First-principles data

crystal, space group, system, functional, computed bandgap [eV]
Y2Ta2C3(001) slab, "C2/m, no. 12", film 5.4 angstroms in thickness, HSE06, 0.00